| formula | system | method | remark | log10 of the forward rate constant in s⁻¹ (200 °C) | log10 of the forward rate constant in s⁻¹ (300 °C) | log10 of the forward rate constant in s⁻¹ (400 °C) | log10 of the backward rate constant in s⁻¹ (300 °C, per site at unit coverages) |
|---|---|---|---|---|---|---|---|
| the reaction H2O* → OH* + H* on Ir(211) precovered with 1.6 (Cp) per nm² | 1.82 nm² cell | harmonic transition-state theory on r2SCAN+rVV10//rev-vdW-DF2 | the same calculation in rev-vdW-DF2 missed its lab check on clean surfaces' barriers | 7.9 | 8.7 | 9.3 | 1.4 |